Simulation summary

intermetallic TaWMoNi (F4̄3m) / EAM (force field) / shear modulus (Hill average): 84.04 GPa / Young's modulus (Hill average): 223.3 GPa / elastic constant C11: 298.9 GPa / elastic constant C12: 175.8 GPa / elastic constant C44: 103.5 GPa / Poisson's ratio (Hill average): 0.328
MgZn5O6 (Cm) / MACE-MPA-0+D3(BJ) (machine-learned potential) / shear modulus (Hill average): 39.85 GPa / Young's modulus (Hill average): 109.1 GPa
indium gallium aluminum phosphide In₃Ga₂AlP₆ (Cm) / PET-MAD-S 1.6+D3(BJ) (machine-learned potential) / shear modulus (Hill average): 37.74 GPa / Young's modulus (Hill average): 96.59 GPa / Poisson's ratio (Hill average): 0.280 / Vickers hardness (empirical estimate): 5.699 GPa / longitudinal speed of sound in a polycrystal: 5.384 km/s / transverse speed of sound in a polycrystal: 2.977 km/s
MoB2 (P63/mmc) / SevenNet-0 (machine-learned potential) / shear modulus (Hill average): 118.7 GPa / Young's modulus (Hill average): 315.7 GPa / elastic constant C11: 470.7 GPa / elastic constant C12: 214.0 GPa / elastic constant C13: 217.2 GPa / elastic constant C33: 553.6 GPa [experiment: MoB2 (phase not stated): Young's modulus 569 GPa]